Calculated properties

Si(100) 2×1 with each dimer OH-capped on one atom and H-capped on the other, the OH-capped atoms all on the same side of the row, etch step (*Si)2(*SiH)Si(OH) + H2O(g) + H2O(g) → (*Si)2Si(OH)2 + *SiH2 + H2O(g) (H2O breaking the Si-Si dimer bond, with a second H2O as the proton's relay), 1.18 nm² cell; transition-state theory on HSE06-D3(BJ)//r2SCAN+rVV10 (remark: r2SCAN+rVV10 missed its lab check on barriers; a higher saddle may lie on the way); log10 of the unimolecular rate constant in s⁻¹ at 25 °C, adsorbed state to transition state: -15.3; log10 of the unimolecular rate constant in s⁻¹ at 250 °C, adsorbed state to transition state: -3.7; log10 of the unimolecular rate constant in s⁻¹ at 600 °C, adsorbed state to transition state: 2.5